Computed values

Calculations on O vacancy in the vicinity of the a-In2O3/a-HfO2 interface (distance from interface 1 into the amorphous HfO2: 2.0 Å) with HISS (remark: one site in one model; shallow levels aren't counted; a lower structure may be missing) yield a lowest-formation-energy charge state across the whole amorphous In2O3 band gap of 2 e.